We ran SevenNet-0 (machine-learned potential) on Sr2TiRuO6 [I4/m] (+1.5% uniaxial strain along [001]) and found that its strain energy E_s is 1.479 meV per atom and its uniaxial stress (+ tensile, − compressive) is 2.535 GPa.
When HfCo₆Ge₆ [P6/mmm] (+2.4% biaxial strain parallel to (0001)) is calculated with PET-OMat-S (machine-learned potential), the strain energy E_s is 14.66 meV per atom and the average of the two in-plane principal stresses (tension taken as positive) is 6.973 GPa.
When Ca₂TiSiO₆ [P4/mmm] is calculated with rigid-ion Morse (force field), the lowest q = 0 optical phonon frequency ν_opt (minus sign if imaginary) is -112.3 cm-1.
We ran PBE+D3(BJ) on ordered SbAsSe₁.₅Te₁.₅ [Pm] (+1.2% uniaxial strain parallel to [100]) and found that its longest Te bond length in the first coordination shell is 3.293 angstrom and its average Poisson strain is -0.544 %.